V_O near the Al₂O₃/GaAs(001) interface (Ga-terminated GaAs) (0.1 Å into the amorphous Al2O3 from interface 1, the upper cation-terminated (001) face of GaAs against Al2O3, total charge +1, reaction: H in the O vacancy → the vacancy + H on a nearby anion) was studied in HISS + transition-state theory with a kT/h prefactor (remark: one path at one site in one model; not checked against measurements), where its log10(k_f/s⁻¹) with zero-point energy correction at 125 °C equals -7.2 and its log10(k_f/s⁻¹) with zero-point energy correction at 400 °C equals 1.3.
Within optB88-vdW//r²SCAN+rVV10, the reaction [C4H12NSi]* + Ru(PhEt)(Et-chd) → [C4H12NSi]Ru(PhEt)* + Et-chd (Ru(PhEt)(Et-chd) = (1-ethyl-1,4-cyclohexadiene)(ethylbenzene)ruthenium) at a full inhibitor layer of bis(dimethylamino)dimethylsilane (bound by SiMe2(NMe2)2 + H* → SiC4H12N* + C2H7N; 0.7 per nm²) on methylated amorphous SiO₂ with 2.8 Si-CH₃/nm² and 1.4 OH/nm² (model of SiOCH) (in-plane cell area 1.45 nm²) (remark: not checked against measurements; from a constrained structure, not a true saddle; one patch of a glass that a learned potential made; the slab may have a lower form) is found to have a ΔE_TS (vs. separated reactants) of 1.85 eV and a reaction barrier from the adsorbed state of 2.83 eV.
Scandium incorporated on the aluminum sublattice (Sc_Al) in sapphire (Al₂O₃) was studied in r²SCAN with HSE06 band edges (remark: less sure for a partly filled d or f shell; the host's gap may be too narrow), where its acceptor level (0/-) above E_v equals 7.78 eV and its acceptor level (0/-) below E_c equals 0.33 eV.
the dissociation of adsorbed NH into adsorbed H and N on Ir(111) was studied in rev-vdW-DF2, where its breaking N-H bond distance at the TS equals 1.41 Å, its magnitude of the TS imaginary frequency with the slab atoms held fixed equals 1204 cm-1, its net Bader charge on the adsorbate in the activated complex equals -0.58 e and its ZPE correction to E_a,fwd equals -0.17 eV.
An O atom (bonded to 1 In and 3 Ga; 2.30 Å from the defect) at an O vacancy holding one H (charge -1; as H on metal; the missing O was bonded to 2 Ga and 1 Zn; nearest metals Ga at 1.9 Å, Zn at 2.1 Å, Ga at 2.7 Å, Ga at 3.1 Å and Zn at 3.4 Å) in InGaZnO₄ (amorphous) was studied in r2SCAN (remark: not checked against measurements; a learned potential made the glass; it may ionize in a larger cell; metals trap two of the electrons, and in HSE06 such forms are almost never as stable as charge +1; without the cell's charged background, about 0.2 eV higher per unit of positive charge; with the core hole its sign may differ), where its initial-state O 1s core-level binding energy shift relative to the O average in the defect-free film equals 0.00 eV and its O 1s binding energy shift in the initial-state approximation, relative to the same atom without the defect equals 0.26 eV.
Within LAK on r²SCAN geometries, InGaZnO4 (R3m) with Sb on 6.25% of the Zn sites (7.7×10²⁰ cm⁻³) (crystal with Ga and Zn in separate layers, periodic array of neutral dopants, at the undoped r2SCAN lattice, site symmetry m, no spin-orbit coupling) (remark: the same calculation in HSE06 missed its lab check) is found to have an electron conductivity effective mass of 0.452 m0 and a bare free-carrier plasmon energy of 1.53 eV.
Within r2SCAN, an O atom (bonded to 3 In and 1 Zn; 2.86 Å from the defect) at interstitial H (charge -1; as a hydroxyl; nearest metals Zn at 2.4 Å, Zn at 2.6 Å, Ga at 2.7 Å, In at 2.8 Å and In at 2.8 Å) in In-Ga-Zn oxide (amorphous, 4:2:3 metal atomic ratio) (remark: such values missed their lab check; a learned potential made the glass; metals trap two of the electrons, and in HSE06 such forms are almost never as stable as charge +1) is found to have a ¹⁷O quadrupolar coupling constant C_Q of 2.43 MHz and a quadrupolar asymmetry parameter η_Q of 0.73.
Within PBEsol on HSE06 geometries, zinc incorporated on the indium sublattice (Zn_In) in bixbyite In₂O₃ (space group No. 206) (charge +1, spin 1, on the In site with 6 O at a mean 2.19 Å, about C2 symmetry, nucleus: In with 6 O at 2.14 to 2.21 Å, 2.16 Å from the atom with the most spin, mean of 2 alike) (remark: a lower, rearranged state exists) is found to have a quadrupolar coupling constant C_Q of ¹¹⁵In of -83.1 MHz and a local spin population from Voronoi analysis of -0.007 electrons.
the gas-phase reaction Zn(OEt)2 + NH3 → Zn(NH2)(OEt) + EtOH was studied in ωB97M-V//PBE0-D3(BJ) (remark: not checked against measurements), where its ΔrH(298 K) equals 14.5 kJ/mol, its G(products) − G(reactants) at 298 K and 1 bar equals 6 kJ/mol, its G(products) − G(reactants) at 500 K and 1 bar equals -2 kJ/mol and its G(products) − G(reactants) at 700 K and 1 bar equals -11 kJ/mol.
Within r2SCAN, an O atom (bonded to 1 In and 2 Ga; 3.16 Å from the defect) at interstitial H (charge +1; as a hydroxyl; nearest metals In at 2.4 Å, In at 2.6 Å, In at 2.7 Å, In at 2.7 Å and Ga at 2.9 Å) in amorphous In-Ga mixed oxide with a molar In-to-Ga ratio of 2:1 (remark: such values missed their lab check; a learned potential made the glass) is found to have a ¹⁷O quadrupolar coupling constant C_Q of 4.67 MHz and a quadrupolar asymmetry parameter η_Q of 0.17.
Within ωB97M-V//ωB97X-D3(BJ), gaseous ZnI2 (name: zinc diiodide) (remark: not checked against measurements) is found to have an ionization energy (adiabatic) of 9.64 eV and an adiabatic electron affinity of 1.34 eV.
the P21/c monoclinic phase of HfO₂ with Sr dopants at 3.12% of cation sites and charge-neutralizing O vacancies at 1.56% of sites (in-plane lattice fixed to the polar phase's (001) plane at -2% biaxial strain, most stable orientation of this phase, one Hf₃₁SrO₆₃ special quasirandom structure) was studied in r²SCAN+rVV10, where its mean BEC of Sr equals 2.70 e, its mean BEC of Hf equals 5.12 e and its mean BEC of O equals -2.56 e.